Calculated properties

Crystal, Case, Functional, Average QTAIM atomic charge of Ba [e], Average QTAIM atomic charge of Hf [e], Average QTAIM atomic charge of Zr [e], Average QTAIM atomic charge of O [e]
Ba-doped polar orthorhombic Hf₀.₅Zr₀.₅O₂ (Pca2₁) with Ba on 6.25% of cation sites and charge-compensating vacancies on 3.12% of O sites, "Hf₁₅Zr₁₅Ba₂O₆₂ SQS supercell, one configuration, matched to the polar phase's (111) plane at 0% biaxial strain, own lowest-energy orientation", r2SCAN+rVV10, 1.53, 2.72, 2.67, -1.35
polar orthorhombic (Pca21) Hf0.5Zr0.5O2 with Ba on 3.12% of the cation sites and compensating vacancies on 1.56% of the O sites, "clamped to the polar phase's (111) plane at -2% biaxial strain, in its own lowest orientation, one quasi-random Zr16Hf15BaO63 cell", r2SCAN+rVV10, 1.52, 2.72, 2.68, -1.35